DFT results

According to scalar-relativistic Hartree-Fock, a two-atom system of uncharged He and Co in free space (lowest potential curve found, separated-atom asymptote set to zero) (remark: not checked against measurements) has an interatomic potential at 2 Å of 0.853 eV, an interatomic potential at 2.2 Å of 0.571 eV, an interatomic potential at 2.4 Å of 0.378 eV, an interatomic potential at 2.6 Å of 0.246 eV and an interatomic potential at 2.8 Å of 0.159 eV.
According to scalar-relativistic ωB97M-V, a two-atom system of uncharged Ca and Re in free space (lowest potential curve found, separated-atom asymptote set to zero) (remark: not checked against measurements) has an interatomic potential at 0.7 Å of 634.6 eV, an interatomic potential at 0.8 Å of 375.2 eV and an interatomic potential at 0.9 Å of 226.9 eV.